Calculated properties

LAK on r2SCAN geometries gives an O atom (neighbours Ga at 1.86 Å (which has 4 O), Ga at 1.98 Å (5 O), Ga at 2.04 Å (5 O), Ga at 2.28 Å (4 O); 4.73 Å from the defect) at an O vacancy (charge +1; the missing O was bonded to 2 Ga and 1 Zn; nearest metals Ga at 1.7 Å, Ga at 2.5 Å, Zn at 2.8 Å, Ga at 3.4 Å and Ga at 3.6 Å) in amorphous ternary oxide containing gallium and zinc in a mole ratio of 5 to 1 (remark: a learned potential made the glass; it may ionize in a larger cell; this form is never the stable one in HSE06) a spin-up minus spin-down s-electron count in the atomic PAW sphere of 0.009 electrons and a p spin population ρ_p inside the atom's PAW sphere of 0.045 electrons.

rev-vdW-DF2 gives the decomposition of surface-bound HCN to surface-bound CN and hydrogen adatom on Ir(111) a stretched C-H bond length in the TS geometry (bond breaking) of 1.32 Å, a magnitude of the imaginary vibrational wavenumber at the saddle point, slab kept rigid of 492 1/cm, a net Bader charge of the adsorbate at the transition state of -0.50 e and a ΔZPE‡ (forward) of -0.16 eV.

PBE0-D3(BJ)//ωB97X-D3(BJ) predicts that the gas-phase EI fragmentation POI2 + e⁻ → [POI]⁺ + I + 2e⁻ (remark: not checked against measurements) has a thermochemical reaction threshold ΔE(0 K) of 10.57 eV.

detailed balance with unit sticking on rev-vdW-DF2 predicts that Al(CH3CH(CH2)CH3)2(CH3CH(CH3)O) adsorbed on Al-terminated Al3Ti(110) (remark: this method missed its lab check on binding energies; some starts fell apart, so it may be short-lived) has a lg(k_des/s⁻¹) at T = 200 °C of -1.8, a lg(k_des/s⁻¹) at T = 300 °C of 1.8 and a lg(k_des/s⁻¹) at T = 400 °C of 4.3.

LC-ωPBE-D3(BJ)/SMD//B3LYP-D4 with no outer waters gives the aqueous conversion of [CoCl3(H2O)3] (octahedral, singlet) to [CoCl3(H2O)2] (trigonal bipyramidal, quintet) (balanced by liquid water) (remark: not checked against measurements) a standard free energy change ΔG° at 25 °C of 6.7 kJ mol⁻¹.

r2SCAN+rVV10 predicts that the RuAl(110) surface carrying 12.0 adsorbed fluorine atoms per nm², with no adsorbates beforehand (simulation cell with a 1.00 nm² cross-section parallel to the surface) (remark: a rebuilt layer, which a real surface needn't reach; r2SCAN+rVV10's magnetism here may be an artefact; this method missed its lab check on level shifts) has a vacuum level relative to the Fermi level of 5.19 eV and a work function shift with respect to the unmodified surface of 0.36 eV.

r2SCAN predicts that an O atom (bonded to 4 In; 2.97 Å from the defect) at interstitial H (charge -1; as H on metal; nearest metals In at 1.8 Å, In at 2.1 Å, Zn at 2.6 Å, Ga at 3.1 Å and In at 3.2 Å) in amorphous phase of In-Ga-Zn-O with 3:1:2 cation stoichiometry (remark: not checked against measurements; a learned potential made the glass; usually not the lowest form at this charge; without the cell's charged background, about 0.2 eV higher per unit of positive charge; with the core hole its sign may differ) has an initial-state O 1s core-level shift (CLS) from the mean O binding energy in the defect-free film of 0.03 eV and a change in the atom's initial-state O 1s binding energy on introducing the defect of 0.20 eV.

harmonic transition-state theory on r2SCAN+rVV10//rev-vdW-DF2 predicts that the reaction NiCp2* + H* → Ni(Cp)* + CpH* on Ni-terminated δ-Ni2Si(100) (axes b < a < c) (remark: the same calculation in rev-vdW-DF2 missed its lab check on barriers; the path may rise further; only an estimate, as no saddle converged) has a 200 °C forward rate constant per site at unit coverages, log10(k/s⁻¹) of 3.2, a 300 °C forward rate constant per site at unit coverages, log10(k/s⁻¹) of 5.1, a 400 °C forward rate constant per site at unit coverages, log10(k/s⁻¹) of 6.4 and a log10 of the reverse rate coefficient in s⁻¹ per surface site at 300 °C, for unit coverages of the reacting species of -18.4.

HISS predicts that interstitial O in amorphous In-Ga-Zn oxide (In:Ga:Zn = 2:3:1) (at a site where it rests at charge 0 as a peroxide ion, with O bonded to In at 2.11 Å, In at 2.17 Å, and O bonded to In at 2.12 Å, In at 2.12 Å) (remark: a learned potential made the glass; not checked against measurements, and a related check on crystals missed; a single hole may be bound too weakly; one site in one model; a lower form of another sort isn't counted) has an effective correlation energy U_eff of -0.70 eV.

CCSD(T)//ωB97X-D3(BJ) gives the gas-phase dissociative electron attachment e⁻ + MgCl(SMe) → MgCl⁻ + SMe (remark: not checked against measurements) a thermochemical reaction threshold ΔE(0 K) of 1.62 eV.

r2SCAN+rVV10 gives single Rh atom on free-standing monolayer 1H-WS2 with a V_WS3 vacancy complex (one W and three neighbouring S, cut from the upper face) (remark: this method missed its lab check) an E_bind at the most favourable binding site, free-atom reference, positive when bound of 6.72 eV, a transition-state energy relative to the isolated atom, for passage through the sheet of -5.85 eV, an energy relative to bulk Rh at its deepest site of -0.93 eV, an energy of the penetration transition state referenced to bulk Rh of -0.06 eV, a relative energy of the deepest site (zero: adatom on pristine sheet) of -4.04 eV and a transition-state energy of through-layer migration, adatom on the pristine layer as reference of -3.17 eV.

ωB97M-V//ωB97X-D3(BJ) gives gaseous ScCl3(OMe2) (name: trichloro(dimethyl ether)scandium) a Cl(3p) character of the hole left by vertical ionisation of 100 % and a hole-orbital RMS radius (vertical ionisation) of 2.5 Å.

scalar-relativistic LDA gives an isolated Nb⁰–Bi⁰ atom pair (lowest-energy state found, separate α and β spatial orbitals) (remark: unlike r2SCAN's) a net number of unpaired electrons at 1.3 Å of 0.00 and a net number of unpaired electrons at 1.5 Å of 2.

scalar-relativistic Hartree-Fock predicts that an isolated pair of neutral Lu and Tl atoms (lowest electronic state found, relative to the separate atoms) (remark: not checked against measurements) has an interaction energy at a separation of 0.45 Å of 7623.9 eV, an interaction energy at a separation of 0.5 Å of 5360.1 eV, an interaction energy at a separation of 0.6 Å of 2723.3 eV, an interaction energy at a separation of 0.7 Å of 1501.1 eV, an interaction energy at a separation of 0.8 Å of 866.9 eV and an interaction energy at a separation of 0.9 Å of 519.1 eV.

DD-PBE0 on HSE06 geometries predicts that Ge on Si's site next to N on O's site in alpha-quartz SiO2 (P3221) (charge 0, spin 1/2, about C1 symmetry, nucleus: Ge with 3 O at 1.73 Å and 1 N at 1.80 Å, part of the defect, 1.8 Å from the atom with the most spin) (remark: the isotropic part lacks core polarization) has an a_iso(⁷³Ge) of 24.5 MHz and a uniaxial part (A∥ − A_iso)/2 of the Ge-73 hyperfine tensor of -0.71 MHz.

rev-vdW-DF2 gives formation of cyclo[C(CH2CH3)CH2CH2CH2CH]* and H* from cyclo[C(CH2CH3)CH2CH2CH2CH2]* on the Rh(211) facet (remark: not checked against measurements) a reaction energy relative to isolated adsorbed species, without coadsorbate interactions of -0.70 eV.

HSE06 on r2SCAN geometries predicts that a Zn atom (bonded to 4 O; 2.36 Å from the defect) at interstitial H (charge -1; as a hydroxyl; nearest metals Zn at 2.4 Å, Zn at 2.4 Å, Ga at 3.1 Å, In at 3.4 Å and Ga at 3.4 Å) in amorphous phase of In-Ga-Zn-O with 1:1:4 cation stoichiometry (remark: such values missed their lab check; a learned potential made the glass; metals trap two of the electrons, and in HSE06 such forms are almost never as stable as charge +1) has a ⁶⁷Zn C_Q of 25.0 MHz.

rev-vdW-DF2 gives the splitting of surface-bound SiHN(C(CH3)(NCH3))(CH3) into surface-bound SiN(C(CH3)(NCH3))(CH3) and one hydrogen adatom on the NiSi(111) face terminated by both nickel and silicon (remark: the surface itself rearranges) a stretched Si-H bond length in the TS geometry (bond breaking) of 1.95 Å, a magnitude of the imaginary vibrational wavenumber at the saddle point, slab kept rigid of 390 1/cm and a net Bader charge of the adsorbate at the transition state of -0.63 e.

r2SCAN+rVV10 predicts that the etch step *AgBr + *Br → AgBr2(g) (the Ag is an adatom, and takes Br from the terrace) on Ag(111) with 0.9 Br/nm² on the terrace (simulation cell with a 1.15 nm² cross-section parallel to the surface) (remark: not checked against measurements; the open-shell product is less sure) has an overall energy barrier, desorption included (largest energy rise from any state to any later state) of 3.84 eV.

HSE06 on r2SCAN+rVV10 geometries gives tellurium-doped Hf0.5Zr0.5O2 in the polar Pca2_1 phase, Te on 6.25% of cation sites (unstressed, one Hf15Zr15Te2O64 SQS, uniform polarization inversion, polar → tetragonal → reversed polar) a theoretical band-gap energy (at the transition state) of 4.70 eV.

PBEsol predicts that S atom adsorption on the (111) surface of Cu (No. 225) (S in a mid-terrace hcp site on unreconstructed vicinal (332), coordinated to 3 terrace Cu, close-packed B-type steps (triangular microfacet), terrace width 11.7 Å, one S per 7.6 Å of step) has a vertical distance above the unrelaxed terrace plane of 1.60 Å and a closest S-Cu contact of 2.20 Å.

HSE06 gives O_Ge in diamond-cubic Ge (No. 227) (minimum-energy configuration at every charge state) a P_min (q = 0), lowest principal value of the elastic dipole tensor P_ij (P > 0 for expansion) of -12.2 eV, a second-largest principal component of the elastic dipole tensor for charge state 0 (positive if the defect expands the lattice) of -11.2 eV and a largest principal value of the elastic dipole tensor in charge state 0 (positive for lattice expansion) of 3.8 eV.

rev-vdW-DF2//r2SCAN+rVV10 predicts that the reaction Zr* + F* + Sn(acac)2(g) → Zr(acac)* + SnF(acac)(g) at a top Zr atom (originally bonded to 6 F) on (-111)-oriented β-ZrF4 surface (simulation cell with a 1.80 nm² cross-section parallel to the surface) (remark: not checked against measurements) has a reaction energy of the ligand's uptake of -0.51 eV.

r2SCAN on r2SCAN+rVV10 geometries predicts that a Cu atom (bonded to 2 N; one of 2 alike) of gaseous (N,N'-diisopropylacetamidinato)copper dimer ([Cu(iPr-amd)]2) (gas phase, single molecule) has a Q_Bader of Cu (ground state) of 0.51 e and a Bader charge on Cu in the core-hole state, including the charge of the hole of 1.12 e.

transition-state theory on rev-vdW-DF2//r2SCAN+rVV10 predicts that MoCl5 adsorbed on a full inhibitor layer of bis(dimethylamino)dimethylsilane (bound by SiMe2(NMe2)2 + H* → SiC4H12N* + C2H7N; 1.7 per nm²) on amorphous HfO2 with 6.7 OH per nm² (1.19 nm² cell) (remark: not checked against measurements; one patch of a glass that a learned potential made; with estimated vibrations) has a log10 of the molecular desorption rate constant in s⁻¹ at 250 °C of 12.3.

ωB97M-V/SMD//B3LYP-D4 with 12 explicit outer waters gives [Ca(NH3)(H2O)7]2+ in water (square antiprismatic, singlet) a total IAO charge on the outer water molecules of 0.47 e.

r2SCAN on r2SCAN+rVV10 geometries predicts that the reaction Sc-O + H2O → Sc-OH + H-O of one molecule with one Sc-O bond in vitreous Sc2O3 (lowest value found among bonds of this type) (remark: barely checked against measurements; a learned potential made the glass; probably about 0.2 eV too low, to judge by coupled cluster on molecules; the search is unsure in glasses with a metal; the molecule may have easier ways to react; the attacked bond doesn't fully break) has an energy of the transition state with respect to the separated reactants (free molecule and glass) of 0.11 eV.

RPBE + defect scattering theory gives substitutional H (H_Rh) in the off-centre configuration in RhAl (No. 221) (remark: not checked against measurements) a residual resistivity per atomic percent in the dilute limit of 9.68 μΩ cm per at.%.

transition-state theory on rev-vdW-DF2//r2SCAN+rVV10 (no better than guessing on published processes) gives the initial uptake of tetraisopropoxohafnium after the inhibitor (dimethylamino)trimethylsilane (100 Pa; a full layer wherever it stays) on clean (111) surface of copper in comparison with amorphous SiO2 bearing 4.1 OH per square nanometer (P_prec = 10 Pa) (remark: this method missed its lab check on sticking probabilities; first steps on ideal surfaces, not a film's selectivity; one patch of a glass that a learned potential made; the limits are for a further step that takes 1 s or no time; the slab has a lower form; this approach missed its lab check on selectivity; uptake on Cu(111) may be too high; uptake on SiO2 may be too high) a minimum log10 ratio of the uptake rate on Cu(111) to that on SiO2 at 150 °C of 17.1, a minimum log10 ratio of the uptake rate on Cu(111) to that on SiO2 at 250 °C of 14.3, an upper end of the range of log10(rate on Cu(111) / rate on SiO2) for uptake at 150 °C of 19.9 and an upper end of the range of log10(rate on Cu(111) / rate on SiO2) for uptake at 250 °C of 17.5.

HSE06 on r2SCAN+rVV10 geometries gives germanium-doped ZrO2 in the polar Pca2_1 phase, Ge on 9.38% of cation sites (zero stress, single Zr29Ge3O64 SQS, homogeneous polarization switching via Pbcm, O ions crossing the cation planes) (remark: not checked against measurements; the polar phase is strongly distorted) a polarization switching barrier of 204.7 meV per formula unit.

PBE0-D3(BJ)//ωB97X-D3(BJ) predicts that gaseous Al(iBu)3 (name: triisobutylaluminium (TIBA)) has a vertical ionization potential of 8.43 eV and an ionization energy (adiabatic) of 7.71 eV.

r2SCAN gives Er_Cd in hawleyite (CdS) an erbium Bader net charge at a total defect charge of +1 of 1.94 e.